- W5Ta3 [I-4m2, No. 119]: PBEsol wavenumber of the lowest-lying optical phonon at the Brillouin zone centre (negative if imaginary) 124.5 cm-1, ρab (phonon-limited, 300 K) 3.926 μΩ-cm, phonon contribution to the c-axis resistivity at 300 K 4.738 μΩ-cm, e-ph coupling constant 0.185, electron mean free path at 300 K 23.02 nm
- Zn4HfY [P4/mmm, No. 123]: r2SCAN+SOC mean atomic volume 17.6 Å³/atom